crystal  case  method  remark  NQCC C_Q for ¹⁷O [MHz]
melt-quenched amorphous InGaZnO4 (quench rate 3 K/ps)  O atom (bonded to 1 In, 1 Ga and 2 Zn; 3.43 Å from the defect) at interstitial H (charge -1; as a hydroxyl; nearest metals Ga at 2.5 Å, Zn at 2.5 Å, In at 2.6 Å, In at 2.6 Å and Zn at 3.3 Å)  LAK on r2SCAN geometries  such values missed their lab check; a learned potential made the glass; it may ionize in a larger cell; metals trap two of the electrons, and in HSE06 such forms are almost never as stable as charge +1  -2.99
amorphous oxide of In and Ga in the atomic ratio 1:1  O atom (bonded to 2 In and 1 Ga at 1.85 to 2.23 Å), pristine, quenched model 3  r2SCAN with semicore states  such values missed their lab check; a learned potential made the glass  -4.38
a-InGaZnO (In:Ga:Zn = 5:1:6)  O atom (bonded to 1 In, 1 Ga and 2 Zn at 1.92 to 2.18 Å), pristine, quenched model 3  r2SCAN with semicore states  such values missed their lab check; a learned potential made the glass  1.24
a-InGaZnO (In:Ga:Zn = 3:1:1)  O atom (bonded to 3 In and 1 Ga; 2.88 Å from the defect) at interstitial H (charge -1; as H on metal; nearest metals In at 1.8 Å, Ga at 1.8 Å, In at 3.1 Å, Ga at 3.1 Å and In at 3.4 Å)  HSE06 on r2SCAN geometries  such values missed their lab check; a learned potential made the glass; usually not the lowest form at this charge  -2.21